Sc3SnO2 (P63/mmc) | DFT-LDA | ΔEf: -2.58 eV atom⁻¹
WSn3S5Se3 (Cm) | SevenNet-0 (machine-learned potential) | bulk modulus K: 27 GPa
La5P4S (Immm) | PET-OMat-S (machine-learned potential) | isotropic shear modulus μ (Hill approximation): 41.35 GPa | VRH-averaged elastic modulus E: 104.0 GPa | polycrystalline Poisson's ratio ν (Hill average): 0.258 | polycrystalline P-wave velocity: 4.944 km s⁻¹ | transverse elastic wave velocity in the polycrystal: 2.823 km s⁻¹ | elastic Debye temperature θD: 310.5 K
InGa3P3Sb (P3m1) | SOGGA | C44: 30.14 GPa | polycrystalline Poisson's ratio ν (Hill average): 0.282 | HV (empirical estimate): 5.288 GPa | polycrystalline P-wave velocity: 4.890 km s⁻¹ | transverse elastic wave velocity in the polycrystal: 2.693 km s⁻¹ | elastic Debye temperature θD: 313.5 K
YZn2Ga (Cmcm) | DFT-LDA | DOS within ~0.2 eV of EF: 0.305 states/eV per atom
Cs2Ca2H2Cl3F (Cmme) | TM (remark: doubtful) | harmonic mean of the directional hole effective masses: 3.082 m_e
americium(III) oxybromide, nanosheet | GGA-PBEsol | mean distance to the closest neighbouring atom: 2.577 Å | out-of-plane distance between the outermost atoms: 5.645 Å | lattice parameter a: 3.860 Å | average Br-site bond length (13 nearest neighbors): 3.525 Å
HgZn3S4 (P3m1) | DFT-LDA | harmonic mean of the directional hole effective masses: 0.350 m_e
C2N4O4Te3 (C2/c) | HSE06+D3 | calculated electronic band gap: 1.30 eV
InGa3Al4Sb8 (R3m) | MACE-MPA-0+D3(BJ) (machine-learned potential) | lowest optical-branch frequency at the BZ center (negative for an imaginary mode): 21.30 cm⁻¹
Li2YScTe4 (Imma) | r²SCAN | ρ_calc: 4.963 g/cm3 | mean distance to the closest neighbouring atom: 2.994 Å | lattice parameter a: 8.480 Å | unit-cell edge length b: 8.603 Å | lattice parameter c: 12.07 Å
LaZnGa (Ima2) | PET-OMat-S (machine-learned potential) | ΔEf: -0.55 eV atom⁻¹
CoAgAl (P3m1) | r²SCAN | lowest optical-branch frequency at the BZ center (negative for an imaginary mode): -60.68 cm⁻¹
Zr3TiO8 (P-43m), (001) biaxial strain, ε∥ = +2.4%, ε⊥ = 0 | HSE06+BSE | EB of the lowest-lying direct exciton: 0.583 eV | photon energy of the first optically allowed exciton resonance: 4.497 eV | refractive index n at 589 nm with electron-hole interaction: 2.363
AlPSiS (P3m1) | LDA+SOC | harmonic mean of the directional hole effective masses: 0.571 m_e
MgCo2AsP (Fmm2), ordered variant in Fmm2 | HISS (remark: doubtful: it includes the strain energy of another functional's geometry) | ΔE vs. I4mm order: -235.2 meV per atom
C26H34N4 (P-1), at a pressure of 2 GPa | HSE06+D3 | calculated electronic band gap: 2.25 eV
Cs3K2AgSb2 (R-3m), -1.2% biaxial strain parallel to (10-10) | r²SCAN | volume per atom: 41.2 Å^3/atom
In3GaN3Sb (P3m1), on the lattice of In3AlN3Sb | SCAN+rVV10 | DOS within ~0.2 eV of EF: 0.202 states/eV per atom
CHBr3 (P63), at a pressure of 3 GPa | optPBE-vdW | me*: 1.00 m_e
ε-Cu3Sn (Pmmn), sheared by +3% between the [010] and [100] axes | DFT-LDA | DOS within ~0.2 eV of EF: 0.263 states/eV per atom
Cu2Mn2TeO6 (C2/m) | r²SCAN (remark: not the ground state) | average Mn-site bond length (6 nearest neighbors): 2.067 Å
Al2SnS (I-42d) | GGA-PBEsol | volume per atom: 24.5 Å^3/atom
CN (Pnnm), at a pressure of 4 GPa | PET-OMAD-S+D3(BJ) (machine-learned potential) | volume per atom: 6.0 Å^3/atom